Simulation summary

Calculations on LiErSn (P6$_3$mc, no. 186) with r2SCAN yield a free-carrier plasma frequency of 1.91 eV, a v$_F$,rms of 4.15 ×10⁵ m/s, an interconnect figure of merit ρλ of 60.1 ×10⁻¹⁶ Ω m², a lowest Drude plasma frequency of 1.69 eV, a largest principal plasma frequency of 2.01 eV and a product of bulk resistivity and mean free path (ρ$_{0λ}$) along the optimal axis of 57.0 ×10⁻¹⁶ Ω m². Calculations on ordered BaTe$_{0.75}$S$_{0.25}$ (Pmmm, no. 47) with r²SCAN+rVV10 yield a theoretical smallest direct band-gap energy E$_g$,dir of 1.86 eV and a theoretical band gap in the presence of spin-orbit coupling of 1.64 eV. Calculations on Y4GeSbSe2 (P2/m) with r²SCAN+rVV10 yield a σ$_{abs}$/V for a small spherical nanoparticle in water at λ = 400–700 nm of 14 μm²/μm³ and a σ$_{abs}$/V for a small spherical nanoparticle in water at λ = 700–1350 nm of 8.0 μm²/μm³. With r2SCAN, we obtain for LaP$_2$ (lanthanum diphosphide) (P2$_1$/c, no. 14) a closest P–P contact distance of 2.21 Å and a nearest-neighbour La–P distance of 2.98 Å. Calculations on CaMnIn$_4$O$_8$ (R3m, no. 160) with HSE06 yield a theoretical energy band gap of 0.6 eV. Calculations on BaPd$_6$Si$_4$ (P$\bar{6}$m2, no. 187) with r2SCAN yield an interband part of Im ε(ω) at a photon energy of 0.5 eV of 50, an interband part of Im ε(ω) at a photon energy of 0.75 eV of 57, an interband part of Im ε(ω) at a photon energy of 1 eV of 51, an interband part of Im ε(ω) at a photon energy of 1.25 eV of 30, an interband part of Im ε(ω) at a photon energy of 1.5 eV of 16 and an interband part of Im ε(ω) at a photon energy of 2 eV of 9.9. Calculations on Ag7O8(NO3) (Fmm2) with r2SCAN yield a spectral width of the indefinite-permittivity range of 0.00 eV and an interband ε$_2$ averaged over 800–2500 nm of 9.2. With r²SCAN + SOC, we obtain for RbPSe$_2$S (Immm, no. 71) a SOC-corrected r2SCAN band gap of 1.37 eV. With r2SCAN, we obtain for CuAg$_2$ (P4/nmm, no. 129) a real dielectric function ε$_1$(633 nm) of -15 and an ε″(633 nm) of 3.0. Calculations on HfNb$_3$O$_6$ (R$\bar{3}$, no. 148) with r2SCAN yield an ab-plane hole mass of 2.3 m_0 and a c-axis hole effective mass of 5.1 m_0. With r²SCAN shifted to the HSE06 gap, we obtain for RaOsF6 (R-3m) a refractive index in the long-wavelength limit of 1.63, an electronic dielectric constant of 2.65, a refractive index at 589 nm of 1.68, a long-wavelength birefringence of 0.029, a Δn at 589 nm of 0.024 and an optical absorption edge at 1 μm⁻¹ (direct transitions only) of 2.30 eV. Calculations on Y$_2$MgAu$_3$Zn$_4$ (P$\bar{4}$m2, no. 115) with r2SCAN yield a density of 9.08 g/cm^3. With r2SCAN, we obtain for Hf2Ti3Zn3 (Pmmm) a theoretical energy band gap of 0.0 eV. Calculations on Y$_5$Co$_2$Sn (I4/mcm, no. 140) with r2SCAN yield an electronic density of states N(E$_F$) with SO coupling of 0.47 per eV per atom. Calculations on Ni$_3$Ga$_2$Te$_2$ (R$\bar{3}$m, no. 166) with r2SCAN yield a formation energy from the elements of -0.1 eV per atom. Calculations on La$_4$AuBr$_5$ (C2/m, no. 12) with r²SCAN+rVV10 yield a reflectivity at 450 nm of 16 %, a reflectivity at 550 nm of 15 %, a reflectivity at 633 nm of 28 % and a reflectivity at 650 nm of 29 %. Calculations on NbSeS (R3m) with r²SCAN+rVV10 yield a bulk modulus K of 48 GPa. Calculations on LiMgP (Pnma) with r²SCAN shifted to the HSE06 gap yield a refractive index at 589 nm for light polarized along a of 2.71, a refractive index along the b axis at 589 nm of 2.69 and a refractive index at 589 nm for light polarized along c of 2.69. Calculations on KCeAgTe3 (P21/m) with r²SCAN+rVV10 yield a theoretical smallest direct gap including spin–orbit coupling (SOC) of 0.19 eV. With r2SCAN, we obtain for GdPdSi (Pmmn, no. 59) a formation energy from the elements of -1.0 eV per atom. With r2SCAN, we obtain for Ti$_5$VC$_4$ (C2/m, no. 12) a nearest-neighbour Ti–C distance of 2.05 Å and a nearest-neighbour V–C distance of 2.14 Å. Calculations on Mg$_2$CuAg$_5$ (Pbam, no. 55) with r2SCAN yield a 3d orbital population per Cu atom (occupied states) of 9.8, a copper 3d band centre (filled states only, Fermi level at zero) of -2.69 eV, a 4d orbital population per Ag atom (occupied states) of 9.9 and a silver 4d band centre (filled states only, Fermi level at zero) of -5.22 eV. Calculations on Sr3Ce2ThBi6 (C2/m) with r²SCAN+rVV10 yield a theoretical band gap in the presence of spin-orbit coupling of 0.00 eV. With r2SCAN, we obtain for La2Ni4PtGe3 (P-4m2) a modulus of rigidity (G) of 35.1 GPa, a tensile modulus of 96.4 GPa, a Poisson's ratio of 0.37, a density of 8.94 g/cm^3, a bulk modulus B of 127 GPa and a universal anisotropic index of 0.58. Calculations on CaZrCu$_2$ (P4/mmm, no. 123) with r2SCAN yield an electric field gradient (EFG) V$_{zz}$ at calcium nuclei of -2.83 ×10²¹ V/m², an EFG asymmetry parameter η at the Ca site of 0.00, a magnitude of e²qQ/h at the Ca site of 2.79 MHz, a highest-frequency Ca NQR line of 0.599 MHz, an electric field gradient (EFG) V$_{zz}$ at zirconium nuclei of 6.88 ×10²¹ V/m² and an EFG asymmetry parameter η at the Zr site of 0.00. With r2SCAN, we obtain for Ta$_2$Co$_2$Au (P4/mbm, no. 127) a nearest-neighbour Ta–Co distance of 2.50 Å and a nearest-neighbour Co–Au distance of 2.73 Å. With r²SCAN+rVV10 shifted to the HSE06 gap, we obtain for As2 B1 K2 Rb1 (C2/c) a refractive index along the b axis at 589 nm of 2.08, a refractive index at 589 nm at 48° to the c axis of 2.09 and an index of refraction at 27° to the a-axis for a wavelength of 589 nm of 3.19. Calculations on RbMoO$_2$(AsO$_4$) (Fddd, no. 70) with r2SCAN yield a 4p orbital population per Rb atom (occupied states) of 6.0, a Rb 4p-band center vs. VBM (occupied states) of -8.15 eV, a 4d orbital population per Mo atom (occupied states) of 3.4, a Mo 4d-band center vs. VBM (occupied states) of -3.77 eV, a 4s orbital population per As atom (occupied states) of 0.5 and an As 4s-band center vs. VBM (occupied states) of -8.41 eV. Calculations on La$_6$Ir$_2$PtN (P2$_1$/c, no. 14) with r2SCAN yield a free-carrier plasma frequency of 1.78 eV, a v$_F$,rms of 2.01 ×10⁵ m/s, an interconnect figure of merit ρλ of 34.3 ×10⁻¹⁶ Ω m², a lowest Drude plasma frequency of 1.68 eV, a largest principal plasma frequency of 1.91 eV and a product of bulk resistivity and mean free path (ρ$_{0λ}$) along the optimal axis of 30.6 ×10⁻¹⁶ Ω m². Calculations on NaAgAl2S4 (I-42m) with r²SCAN shifted to the HSE06 gap yield an optical absorption edge at 1 μm⁻¹ (direct transitions only) of 3.36 eV, a theoretical absorption onset relative to the band gap of 0.14 eV, an optical absorption edge at 10 μm⁻¹ (direct transitions only) of 4.51 eV, an α$_{dir}$(589 nm) of 0.00 per μm and a theoretical maximum power conversion efficiency of a 0.5 μm thick solar cell from direct absorption of 1.7 %. With r2SCAN, we obtain for NdNiGe$_3$ (Cmmm, no. 65) a 5d orbital population per Nd atom (occupied states) of 2.3, a neodymium 5d band centre (filled states only, Fermi level at zero) of -2.72 eV, a 3d orbital population per Ni atom (occupied states) of 8.9, a nickel 3d band centre (filled states only, Fermi level at zero) of -2.36 eV, a 4s orbital population per Ge atom (occupied states) of 1.4 and a germanium 4s band centre (filled states only, Fermi level at zero) of -8.94 eV. With r2SCAN, we obtain for ordered SrGe$_{0.25}$Si$_{0.75}$ (Pmm2, no. 25) an electronic density of states at the Fermi level N(E$_F$) of 0.27 per eV per atom.